Simulation summary

When bis(ethylcyclopentadienyl)ruthenium adsorbed on a full inhibitor layer of aniline (bound by aniline → C6H6N* + ½ H2; 1.9 per nm²), less one molecule per cell, on pristine Ru(0001) (in-plane cell area 1.57 nm²) is calculated with transition-state theory on rev-vdW-DF2//r²SCAN+rVV10 (remark: not checked against measurements; with estimated vibrations), the Arrhenius activation energy of molecular desorption at 250 °C is 1.88 eV, the base-10 logarithm of the rate constant for desorption of the intact molecule in s⁻¹ at 150 °C is -3.9, the base-10 logarithm of the rate constant for desorption of the intact molecule in s⁻¹ at 250 °C is 0.4 and the base-10 logarithm of the rate constant for desorption of the intact molecule in s⁻¹ at 350 °C is 3.3.
When the Cu_i-C_Si associate in α-quartz SiO2 in P3_221, #154 (charge 0, spin 1/2, about C2 symmetry, nucleus: C with 2 O at 1.28 Å and 1 Cu at 1.91 Å, part of the defect, 1.91 Å from the atom with the most spin) is calculated with PBEsol on HSE06 geometries, the isotropic HFCC for ¹³C is 386 MHz, the axial component b of the carbon-13 hyperfine tensor (A∥ = a + 2b) is 17.6 MHz and the Voronoi spin population of the atom is 0.206 electrons.
We ran hybrid DFT (HSE06) on wurtzite-type GaN with yttrium substituted on 33.3% of the cation sites (zero external stress, random alloy modelled by one Ga32Y16N48 SQS, no domain walls) (remark: the same calculation in r2SCAN+rVV10 missed its lab check) and found that its d33 is 16.0 pm/V, its d31 is -6.8 pm/V, its d15 is -5.1 pm/V and its clamped-film piezoelectric coefficient d33,f along c is 8.62 pm/V.
We ran ωB97M-V//ωB97X-D3(BJ) on the vapor-phase elimination of atomic O from TiOF2 to give TiF2 (remark: not checked against measurements; unsure, as CCSD(T) disagrees) and found that its bond dissociation energy (BDE) at 0 K is 6.50 eV.